Calculations on La2Ag3Pd (space group No. 25) with r2SCAN yield a volumetric mass density of 8.091 g/cm³, a mean NN distance of 2.874 Å, a cell parameter a of 3.750 Å, a b-axis length of 4.764 Å, a unit-cell parameter c of 8.131 Å and a mean bond length between the Pd site and its 9 nearest neighbours of 3.066 Å.
With HSE06, we obtain for Ge4Se3Te (space group No. 6) (under uniaxial strain of -0.8% in the [010] direction) a calculated bandgap of 1.0 eV.
With BEEF-vdW, we obtain for La4SnSbTe2 (space group P2/m) (on the lattice of La4SnAsTe2) a D(E) averaged from about 0.2 eV below to about 0.2 eV above EF of 0.380 states/eV per atom.
With HSE06+D3(BJ), we obtain for SbCl5 (space group No. 14) (4 GPa) an effective mass of electrons of 2.04 m_e.
Calculations on Mo4S6TeSe (space group No. 6) with GFN1-xTB (tight binding) (remark: doubtful: it relaxed to a cell whose proportions differ from the given one's by over 8%) yield a bulk modulus B0 of 57 GPa.
With LDA, we obtain for PbMg2ZnTe4 (space group No. 25) a V/N of 34 Å³/atom.
Calculations on Cs2InBiBr6 (space group No. 225) (biaxially strained by -2% in the (001) plane) with HSE06 yield a V/N of 41 Å³/atom.
Calculations on Pd (biaxially strained by -1.5% in the (111) plane) with GFN1-xTB (tight binding) yield an energy relative to the unstrained structure of 1.113 meV atom⁻¹ and an average of the two in-plane principal stresses (tension taken as positive) of -1.181 GPa.
With MACE-MPA-0 (machine-learned potential), we obtain for Cu3BiS4 (space group P-43m) a V/N of 20 Å³/atom.
With r2SCAN, we obtain for Pd2Ni2In2BiSb (space group No. 6) a volumetric mass density of 9.575 g/cm³, a mean NN distance of 2.650 Å, a cell parameter a of 5.313 Å, a b-axis length of 4.085 Å, a unit-cell parameter c of 7.117 Å and a β angle of the conventional unit cell of 90.49 °.
Calculations on LiICl2 (space group P63/mmc) with PBEsol (remark: without LO-TO splitting) yield a highest-frequency Γ mode without LO–TO splitting of 299 cm^-1.
With HSE06, we obtain for HfZrSn2S4Se4 (space group No. 12) a calculated bandgap of 0.8 eV.
With MACE-MPA-0 (machine-learned potential), we obtain for Rh3Pd (space group No. 44) a V/N of 14 Å³/atom.
Calculations on Co4SiGe (space group Pmc21) with PBEsol yield a cell parameter a of 3.716 Å, a b-axis length of 7.057 Å, a unit-cell parameter c of 4.882 Å, a volumetric mass density of 8.728 g/cm³ and a mean NN distance of 2.306 Å.
Calculations on Fe7Al2 (space group No. 164) (10 GPa) with PBEsol+DMFT yield a largest local d moment surviving at long times in the paramagnet of 2.154 Bohr magnetons and a max. d-shell μ_inst of 2.496 Bohr magnetons.
Calculations on Ba3CaSn2O9 (space group P-3m1) with MACE-MPA-0 (machine-learned potential) yield a V/N of 16 Å³/atom.
Calculations on Sc3InAl2N6 (space group Amm2) with PBEsol yield a V/N of 11 Å³/atom.
With LDA, we obtain for Ti2Sb (space group No. 62) (remark: doubtful: it includes the strain energy of another functional's geometry) a formation energy per atom of -0.5 eV atom⁻¹.
With HSE06, we obtain for Ta4FeIr3 (space group No. 139) (in the unit cell of Hf4FeIr3) a net magnetic moment μ of 0.3 μB/atom.
With r2SCAN, we obtain for Zr2MnCu (space group P4/mmm) (P4/mmm order with 67% unlike pairs) a calculated bandgap of 0.0 eV.
Calculations on Hg3SeTe2 (space group I-4m2) (at 2 GPa) with PBEsol yield a ΔV/V0 of -3.929 %.
With N12, we obtain for TiMnSb (space group No. 129) a formation energy per atom of -0.5 eV atom⁻¹.
With PBEsol, we obtain for Mn3Fe2Pd (space group No. 156) (in the unit cell of Mn3Fe2Ni) a polycrystalline shear wave velocity of 4.050 km s⁻¹ and an elastic Debye temperature θD of 619.2 K.
With r2SCAN, we obtain for Cs4RbAuO2S (space group No. 123) a C33 of 56.88 GPa, a C44 of 5.88 GPa, a Poisson's ratio from the Hill-averaged bulk and shear moduli of 0.327, a polycrystalline longitudinal elastic wave velocity vl of 2.764 km s⁻¹, a polycrystalline shear wave velocity of 1.400 km s⁻¹ and an elastic Debye temperature θD of 141.7 K.